According to PBEsol, substitutional In on the Zn site (site 2 of 4) in Mg$_{2}$S$_{5}$SeZn$_{4}$ in No. 8 (1 in 12) (remark: doubtful: two programs disagree under PBEsol) has a net spin moment of the cell of 0.243 μB.
At the PBEsol+SOC level, substitutional S on the Br site in BrF$_{4}$Li in No. 82 (25% S) shows a net spin moment of the cell of 1 μB, a largest spin moment on one atom of 0.421 μB and a largest orbital moment on one atom, in size of 0.000 μB.
At the mBEEF level, the neutral Mn vacancy in Cs$_{3}$H$_{5}$Mn in No. 140 (36-atom cell) shows a net spin moment of the cell of 13 μB and a largest spin moment on one atom of 4.333 μB.
According to HSE06, neutral antisite Hg on the In sublattice in Hg$_{2}$InRbTe$_{4}$ in No. 23 (32-atom cell) (remark: doubtful) has a net spin moment of the cell of 1 μB.
At the BEEF-vdW level, substitutional Cs on the Rb site in cubic perovskite O$_{3}$RbU (1 in 7) (remark: doubtful) shows a net spin moment of the cell of 5 μB and a largest spin moment on one atom of 1.134 μB.
At the r2SCAN level, substitutional P on the O site (site 1 of 4) in Ga$_{4}$O$_{7}$Sr in No. 15 (1 in 14) (remark: doubtful) shows a net spin moment of the cell of 0.499 μB and a largest spin moment on one atom of 0.174 μB.
At the PBEsol level, substitutional Bi on the Sn site in dolomite-type B$_{2}$BaO$_{6}$Sn (1 in 4) shows a net spin moment of the cell of 0.999 μB and a largest spin moment on one atom of 0.175 μB.
According to LDA, neutral antisite Pb on the Te sublattice (site 3 of 4) in Pb$_{5}$S$_{2}$SnTe$_{4}$ in No. 6 (24-atom cell) (remark: doubtful: the moment doesn't fit the electron count, so bands are partly filled on this k-mesh) has a net spin moment of the cell of 1.196 μB and a largest spin moment on one atom of 0.541 μB.
At the r2SCAN level, neutral antisite Li on the Zr sublattice in Li$_{2}$Rb$_{2}$Te$_{4}$Zr in No. 5 (36-atom cell) shows a net spin moment of the cell of 1 μB and a largest spin moment on one atom of 0.164 μB.
At the r2SCAN level, substitutional Ba on the K site in CuF$_{6}$K$_{2}$Ni in No. 139 (1 in 6) (remark: doubtful: the cells may be in different spin or electronic states, so their differences needn't come from the stated change) shows a net spin moment of the cell of 8 μB.
At the HSE06 level, Ti substituting for Y in Ba2CaYTe4 in P2/m (1 in 4) shows a net spin moment of the cell of 1.944 μB and a largest spin moment on one atom of 1.853 μB.
At the PBEsol level, substitutional Ge on the Bi site (site 1 of 2) in Bi$_{2}$KMg$_{2}$Na in No. 99 (1 in 8) (remark: doubtful) shows a net spin moment of the cell of 0.309 μB and a largest spin moment on one atom of 0.061 μB.
At the r2SCAN level, substitutional S on the F site in Cs$_{3}$F$_{6}$Ga in No. 148 (1 in 24) shows a net spin moment of the cell of 1 μB and a largest spin moment on one atom of 0.639 μB.
At the r2SCAN level, substitutional C on the N site in GeN$_{4}$SiZn$_{2}$ in No. 121 (1 in 16) (remark: doubtful: the k-mesh, or the interpolation on it, may be too coarse) shows a net spin moment of the cell of 0.500 μB and a largest spin moment on one atom of 0.197 μB.
At the r2SCAN level, substitutional Sn on the Al site in monoclinic AlNbO$_{4}$ (1 in 6) shows a net spin moment of the cell of 1 μB and a largest spin moment on one atom of 0.345 μB.
At the HLE16 level, Ti substituting for Bi in Bi2Al4O9 in Pbam (1 in 4) shows a net spin moment of the cell of 1 μB and a largest spin moment on one atom of 0.995 μB.
At the r2SCAN level, substitutional Pb on the In site in InS$_{2}$Sc in No. 166 (1 in 7) shows a net spin moment of the cell of 1.001 μB and a largest spin moment on one atom of 0.192 μB.
At the PBEsol level, a neutral Rb vacancy (site 1 of 3) in Rb3BiF6 in R3 (30-atom cell) shows a net spin moment of the cell of 1 μB and a largest spin moment on one atom of 0.167 μB.
At the r2SCAN level, a neutral B interstitial defect in AgMnPd$_{14}$ in No. 123 (32-atom cell) (remark: doubtful) shows a net spin moment of the cell of 14.11 μB.
At the r2SCAN+rVV10 level, Fe substituting for Hg in zinc-blende HgSe in F-43m (1 in 27) (remark: doubtful: the moment doesn't fit the electron count, so bands are partly filled on this k-mesh) shows a net spin moment of the cell of 4.25 μB and a largest spin moment on one atom of 3.507 μB.
At the r2SCAN level, the neutral Ni vacancy (site 3 of 3) in Ni$_{5}$Si in No. 65 (36-atom cell) (remark: doubtful) shows a net spin moment of the cell of 10.38 μB.
According to WC, a neutral F interstitial in CdFe2O4 in I41/amd (28-atom cell) (remark: doubtful: the moment doesn't fit the electron count, so bands are partly filled on this k-mesh) has a net spin moment of the cell of 1.3 μB and a largest spin moment on one atom of 3.729 μB.
At the r2SCAN level, W substituting for Ti in Sn2TiO4 in P42/mbc (1 in 4) (remark: doubtful) shows a net spin moment of the cell of 0.500 μB and a largest spin moment on one atom of 0.191 μB.
At the HISS level, substitutional Gd on the Ti site (12-fold site) in Te$_{4}$Ti$_{5}$ in No. 87 (1 in 15) shows a net spin moment of the cell of 12.95 μB and a largest spin moment on one atom of 7.556 μB.
According to r2SCAN, substitutional S on the P site (next to 1 Al and 3 In) in Al$_{3}$As$_{2}$InP$_{2}$ in No. 156 (1 in 18) (remark: doubtful) has a net spin moment of the cell of 0.487 μB and a largest spin moment on one atom of 0.008 μB.
According to optB88-vdW, substitutional Au on the Ni site (site 2 of 2) in Ni$_{3}$O$_{8}$V$_{2}$ in No. 64 (1 in 6) (remark: doubtful: the moment doesn't fit the electron count, so bands are partly filled on this k-mesh) has a net spin moment of the cell of 10.5 μB and a largest spin moment on one atom of 1.524 μB.
According to r2SCAN, substitutional Ni on the Cu site in Cu$_{2}$MgSe$_{4}$Si in No. 31 (1 in 8) has a net spin moment of the cell of 1 μB and a largest spin moment on one atom of 0.894 μB.
At the HSE06 level, the neutral Cs vacancy in CsKS in No. 129 (24-atom cell) shows a net spin moment of the cell of 1 μB and a largest spin moment on one atom of 0.159 μB.
At the PBEsol level, a neutral H interstitial defect in AuK$_{5}$O$_{2}$Pt in No. 123 (36-atom cell) shows a net spin moment of the cell of 1.032 μB and a largest spin moment on one atom of 0.143 μB.
At the HISS level, the neutral Cs vacancy in CsF$_{3}$Fe in No. 221 (35-atom cell) shows a net spin moment of the cell of 29 μB and a largest spin moment on one atom of 4.410 μB.
At the PBEsol+SOC level, substitutional C on the S site (4-fold site) in Bi$_{2}$OS$_{2}$ in No. 129 (25% C) (remark: doubtful: the moment doesn't fit the electron count, so bands are partly filled on this k-mesh) shows a net spin moment of the cell of 1.38 μB, a largest spin moment on one atom of 0.506 μB and a largest orbital moment on one atom, in size of 0.007 μB.
At the HISS level, a neutral H interstitial defect in Cd$_{4}$FeOSe$_{4}$ in No. 82 (30-atom cell) shows a net spin moment of the cell of 11.25 μB and a largest spin moment on one atom of 3.562 μB.